Calculated properties

| compound | symmetry | experimental value | method | electronic permittivity by r2SCAN |
|---|---|---|---|---|
| Sn4Tl3CsS6 | P2_1, #4 | - | DFT-r2SCAN | 8.28 |
| U3BaK4O12 | Fmm2, #42 | - | DFT-r2SCAN | 3.65 |
| wurtzite BeTe | - | BeTe (zinc blende, F-43m): electronic permittivity 7 (298 K, infrared reflection) | DFT-r2SCAN | 6.83 |
| GaZn2AgSe4 | Pc, #7 | - | DFT-r2SCAN | 6.88 |
| Mo2V2O11 | P1, #1 | - | DFT-r2SCAN | 5.53 |
| CuNbO3 | R3c | - | DFT-r2SCAN | 9.97 |
| WMoSe4 | P-6m2 | - | DFT-r2SCAN | 12.57 |
| Al5BO5 | R3, #146 | - | DFT-r2SCAN | 3.61 |
| InZnPS | R3m, #160 | - | DFT-r2SCAN | 7.28 |
| Al2BeSe4 | Pnma, #62 | - | DFT-r2SCAN | 7.11 |
| Hg4K3RbSb4Te10Se2 | Pm, #6 | - | DFT-r2SCAN | 7.10 |
| SrCsH3 | Pm-3m, #221 | - | DFT-r2SCAN | 3.06 |
| Be2PN3 | Cmc2_1, #36 | - | DFT-r2SCAN | 4.35 |
| GaRhO3 | P63/mmc | - | DFT-r2SCAN | 6.34 |
| ZnAlON | Pna21 | - | DFT-r2SCAN | 4.18 |
| AlBe2F7 | P312, #149 | - | DFT-r2SCAN | 1.78 |
| ScTeI | Pmmn, #59 | - | DFT-r2SCAN | 7.32 |
| gamma-In2Se3 | P61 | In2Se3 (phase not stated): electronic permittivity 9.53 | DFT-r2SCAN | 6.81 |
| Ag2IBr | I-42d, #122 | - | DFT-r2SCAN | 4.41 |
| Zn2SiO4-III | - | - | DFT-r2SCAN | 3.01 |
| Ti3Ga3Na4O12I | P-43n, #218 | - | DFT-r2SCAN | 2.79 |
| BaSbSe2F | P2_1, #4 | - | DFT-r2SCAN | 5.94 |
| Mo4Ga3Se11 | P321, #150 | - | DFT-r2SCAN | 10.09 |
| NaCl-type MgSe | - | electronic permittivity 5.95 (rock-salt) | DFT-r2SCAN | 5.76 |